A surface Ta atom (bonded to 5 N, and to O of the adsorbate; 0.6 Å below the adsorbate-free surface's top heavy atom) beside intact adsorbed iPrOH on bare cubic TaN(100), distorted (coverage 0.65 per nm²) was studied in r²SCAN on r²SCAN+rVV10 geometries (remark: the thin slab distorts; the surface is metastable, as it has a lower form), where its Bader charge of Ta (ground state) equals 1.85 e and its Bader charge of Ta (with the core hole, counting its charge) equals 1.34 e.